Calculated properties

crystal  space group  case  functional  remark  highest phonon wavenumber at q = 0 (without LO–TO splitting) [cm^-1]
trigonal ordered In0.5Al0.5N  P3m1, no. 156  +2% biaxial strain in the (0001) plane  PBE  without LO-TO splitting  676